PET-OMAD-S (machine-learned potential) predicts that a (010)-oriented Bi3SbSeTe5 surface (Cm) (6.5 Å film) has a surface energy per unit area of 0.4 J/m^2.
EAM (force field) gives a (0001)-oriented hcp Ni surface (P63/mmc) (15.9 Å film) a surface energy per unit area of 1.6 J/m^2. In the lab, Ni (Fm-3m) shows a mean surface energy of 2.28 J/m² (solid-vapor surface).
DFT (PBE) predicts that a (100)-oriented TiVO4 surface (I-4m2) (3.8 Å film) has a surface energy per unit area of 0.4 J/m^2.
DFT (PBEsol) predicts that a (11-20)-oriented ScNbC2 surface (R-3m) (6.3 Å film) has a surface energy per unit area of 3.1 J/m^2.